First-principles data

| compound | space group | case | theory | remark | result |
|---|---|---|---|---|---|
| Al1 As1 Se1 Zn1 | R3m, No. 160 | Fe$_{\mathrm{Al}}$ | r²SCAN, against HSE06's band edges | - | defect's acceptor level, above the valence-band top 1.39 eV; defect's deepest level, from the nearer band edge 1.02 eV |
| In2 Sn1 Te1 | I$\bar{4}$2d, No. 122 | Ni$_{\mathrm{In}}$ | r²SCAN+rVV10, against HSE06's band edges | - | defect's acceptor level, above the valence-band top 0.30 eV; defect's deepest level, from the nearer band edge 0.04 eV |
| silicon(IV) oxide (SiO$_2$) | Ibam, No. 72 | Bi$_{\mathrm{Si}}$ | r²SCAN, against HSE06's band edges | - | defect's acceptor level, above the valence-band top 3.49 eV; defect's deepest level, from the nearer band edge 3.49 eV |
| strontium dialuminate (SrAl$_4$O$_7$) | C2/c, No. 15 | Cu$_{\mathrm{Al}}$ | r²SCAN, against HSE06's band edges | - | defect's acceptor level, above the valence-band top 1.70 eV; defect's deepest level, from the nearer band edge 1.70 eV |
| ordered AlSb$_{0.75}$As$_{0.25}$ | P$\bar{4}$3m, No. 215 | Si$_{\mathrm{As}}$ | a hydrogen-like model (on r²SCAN+rVV10's band mass) | a hydrogen-like estimate | defect's acceptor level, above the valence-band top 0.06 eV; defect's deepest level, from the nearer band edge 0.06 eV |
| Ag1 As1 S1 | Pnma, No. 62 | N$_{\mathrm{i}}$ | a hydrogen-like model (on r²SCAN's band mass) | a hydrogen-like estimate | defect's acceptor level, above the valence-band top 0.03 eV; defect's deepest level, from the nearer band edge 0.03 eV |
| La3 O12 Sc5 | Ia$\bar{3}$d, No. 230 | Zn$_{\mathrm{Sc}}$ | r²SCAN, against HSE06's band edges | - | defect's acceptor level, above the valence-band top 1.15 eV |
| MgBeSn2As4 | I-4 | Ag on Mg's site | r²SCAN+rVV10, against HSE06's band edges | - | defect's acceptor level, above the valence-band top 0.40 eV; defect's deepest level, from the nearer band edge 0.40 eV |
| Ge1 O4 Ti1 | Cmmm, No. 65 | Pd$_{\mathrm{Ti}}$ | r²SCAN, against HSE06's band edges | - | defect's acceptor level, above the valence-band top 2.36 eV; defect's deepest level, from the nearer band edge 0.54 eV |
| Ba2 Bi1 Er1 O6 | C2/m, No. 12 | Ge$_{\mathrm{Bi}}$ | r²SCAN, against HSE06's band edges | 4f levels left out | defect's acceptor level, above the valence-band top 1.25 eV; defect's deepest level, from the nearer band edge 1.25 eV |
| Zn2Si2SbAs3 | C2 | Mn on Si's site | r²SCAN, against HSE06's band edges | - | defect's acceptor level, above the valence-band top 0.24 eV; defect's deepest level, from the nearer band edge 0.51 eV |
| MgZnSi2As4 | I-4 | Li on Mg's site | a hydrogen-like model (on r²SCAN's band mass) | a hydrogen-like estimate | defect's acceptor level, above the valence-band top 0.03 eV; defect's deepest level, from the nearer band edge 0.03 eV |
| Ag2 Ge1 Hg1 S2 Se2 | C2, No. 5 | Li$_{\mathrm{Hg}}$ | a hydrogen-like model (on r²SCAN+rVV10's band mass) | a hydrogen-like estimate | defect's acceptor level, above the valence-band top 0.04 eV; defect's deepest level, from the nearer band edge 0.04 eV |
| In2 P4 Sn1 Zn1 | I$\bar{4}$2m, No. 121 | Li$_{\mathrm{Zn}}$ | a hydrogen-like model (on r²SCAN's band mass) | a hydrogen-like estimate | defect's acceptor level, above the valence-band top 0.03 eV; defect's deepest level, from the nearer band edge 0.03 eV |
| Be2 Se3 Zn1 | Cc, No. 9 | Na$_{\mathrm{Zn}}$ | r²SCAN, against HSE06's band edges | - | defect's acceptor level, above the valence-band top 0.33 eV; defect's deepest level, from the nearer band edge 0.33 eV |
| Bi12SnO20 | I23 | Al on Bi's site | r²SCAN, against HSE06's band edges | - | defect's acceptor level, above the valence-band top 2.65 eV; defect's deepest level, from the nearer band edge 0.86 eV; peak of the defect's emission 1.20 eV; defect's classical barrier to capture 0.34 eV |
| arsenious oxide (As$_2$O$_3$) | P2$_1$, No. 4 | F$_{\mathrm{i}}$ | r²SCAN+rVV10, against HSE06's band edges | - | defect's acceptor level, above the valence-band top 1.51 eV; defect's deepest level, from the nearer band edge 1.51 eV |
| ordered BeGeAs$_{1.5}$P$_{0.5}$ | C2, No. 5 | C$_{\mathrm{P}}$ | a hydrogen-like model (on r²SCAN's band mass) | a hydrogen-like estimate | defect's acceptor level, above the valence-band top 0.04 eV; defect's deepest level, from the nearer band edge 0.04 eV |
| Ga4As3P | P-43m | Fe on Ga's site | r²SCAN, against HSE06's band edges | - | defect's acceptor level, above the valence-band top 0.71 eV; defect's deepest level, from the nearer band edge 0.71 eV |
| Ag2GeS3 | Cmc21 | Cr on Ge's site | r²SCAN, against HSE06's band edges | - | defect's acceptor level, above the valence-band top 1.29 eV; defect's deepest level, from the nearer band edge 0.35 eV; peak of the defect's emission 1.01 eV |
| BiAsTe3 | P21/m | V on As's site | r²SCAN+rVV10, against HSE06's band edges | - | defect's acceptor level, above the valence-band top 0.35 eV; defect's deepest level, from the nearer band edge 0.35 eV |
| ordered InAs$_{0.75}$P$_{0.25}$ | Pmm2, No. 25 | C$_{\mathrm{P}}$ | a hydrogen-like model (on r²SCAN+rVV10's band mass) | a hydrogen-like estimate | defect's acceptor level, above the valence-band top 0.02 eV; defect's deepest level, from the nearer band edge 0.02 eV |
| Ga4 Sb2 Se1 Sn1 | I$\bar{4}$2m, No. 121 | P$_{\mathrm{Se}}$ | a hydrogen-like model (on r²SCAN+rVV10's band mass) | a hydrogen-like estimate | defect's acceptor level, above the valence-band top 0.02 eV; defect's deepest level, from the nearer band edge 0.02 eV |
| wurtzite aluminium nitride | - | Be$_{\mathrm{Al}}$ | r²SCAN, against HSE06's band edges | - | defect's acceptor level, above the valence-band top 1.28 eV; defect's deepest level, from the nearer band edge 1.28 eV; peak of the defect's emission 3.18 eV; defect's classical barrier to capture 2.24 eV |
| zinc-blende indium monophosphide | F$\bar{4}$3m, No. 216 | Ge$_{\mathrm{P}}$ | r²SCAN+rVV10, against HSE06's band edges | - | defect's acceptor level, above the valence-band top 0.24 eV; defect's deepest level, from the nearer band edge 0.24 eV; peak of the defect's emission 1.07 eV; defect's classical barrier to capture 2.65 eV |
| ordered Mg$_{0.5}$Zn$_{0.5}$Te | P$\bar{4}$m2, No. 115 | As$_{\mathrm{Te}}$ | r²SCAN+rVV10, against HSE06's band edges | - | defect's acceptor level, above the valence-band top 0.73 eV; defect's deepest level, from the nearer band edge 0.73 eV |
| wurtzite zinc monoselenide | - | Ag$_{\mathrm{Zn}}$ | r²SCAN, against HSE06's band edges | - | defect's acceptor level, above the valence-band top 0.69 eV; defect's deepest level, from the nearer band edge 0.69 eV |
| Zn2TeSe | R3m | P on Se's site | a hydrogen-like model (on r²SCAN+rVV10's band mass) | a hydrogen-like estimate | defect's acceptor level, above the valence-band top 0.06 eV; defect's deepest level, from the nearer band edge 0.06 eV |
| Cu2 Nd4 O7 | C2/m, No. 12 | Va$_{\mathrm{Cu}}$ | r²SCAN, against HSE06's band edges | 4f levels left out | defect's acceptor level, above the valence-band top 0.72 eV; defect's deepest level, from the nearer band edge 0.72 eV |
| Be2 Cd1 Se3 | Fdd2, No. 43 | P$_{\mathrm{Se}}$ | r²SCAN, against HSE06's band edges | - | defect's acceptor level, above the valence-band top 0.91 eV; defect's deepest level, from the nearer band edge 0.91 eV |
| MgCdTe2 | P-4m2 | Na on Cd's site | r²SCAN+rVV10, against HSE06's band edges | - | defect's acceptor level, above the valence-band top 0.48 eV; defect's deepest level, from the nearer band edge 0.48 eV |
| Cu2 S2 Se2 Sn1 Zn1 | Fmm2, No. 42 | O$_{\mathrm{i}}$ | r²SCAN, against HSE06's band edges | - | defect's acceptor level, above the valence-band top 0.50 eV; defect's deepest level, from the nearer band edge 0.34 eV |